Calculated properties

We ran HSE06 ΔSCF on r²SCAN+rVV10 geometries on a C atom (in a molecule with no bond to the surface; bonded to H, 2 C and Hf; one of 5 alike) of intact adsorbed HfCp(NMe2)3 on MgO(100) (clean surface) (coverage 0.71 × 10¹⁴ cm⁻²) (remark: not checked against measurements) and found that its core-level C 1s binding-energy shift (relative to C bonded to H, 2 C and Hf in gaseous HfCp(NMe2)3) is 0.03 eV. We ran rev-vdW-DF2 on the band of the torsion of CH3 bonded to N (mixed with the skeletal bend at Ga bonded to four N; motion of the slab's own bonds; one mode per cell) at the reacting site after the step SiMe3(NMe2) → SiMe3* + NMe2* on bare GaN(101̄0) surface with no adsorbates (cell area 1.0 nm²) (remark: the product may have lower forms; less sure, as it couples to atoms that were held) and found that its harmonic wavenumber is 299 cm-1.